{"formula": "clean (100)-oriented TiN surface", "case": "reaction Mo(cht)(CO)3 → C10H7MoO3* + H* (by C-H scission, on the surface's metal atoms; Mo(cht)(CO)3 = tricarbonyl(cycloheptatriene)molybdenum) at a full inhibitor layer of ethanol (bound by EtOH → C2H5O* + ½ H2; 6.7 per nm²), less one molecule per cell,, 1.78 nm² periodic slab model", "xc": "r2SCAN+rVV10", "remark": "not checked against measurements; a product has no bond to the surface, and might desorb", "reaction energy to the adsorbed products, relative to the separated reactants [eV]": 0.70}
{"formula": "a-SiO2 (4.1 OH/nm²)", "case": "(cyclopentadienyl)tris(dimethylamido)hafnium adsorbed on a full inhibitor layer of (dimethylamino)dimethyl(octyl)silane (bound by SiMe2(nOct)(NMe2) + H* → SiC10H23* + C2H7N; 2.8 per nm²), 1.45 nm² periodic slab model", "xc": "transition-state theory on optB88-vdW//r2SCAN+rVV10", "remark": "not checked against measurements; one patch of a glass that a learned potential made; the slab has a lower form; with estimated vibrations", "Ea(molecular desorption, 250 °C) in the Arrhenius rate law [eV]": 1.33, "decadic logarithm of the molecular desorption rate constant in s⁻¹ at 150 °C": 3.3, "decadic logarithm of the molecular desorption rate constant in s⁻¹ at 250 °C": 6.3, "decadic logarithm of the molecular desorption rate constant in s⁻¹ at 350 °C": 8.4}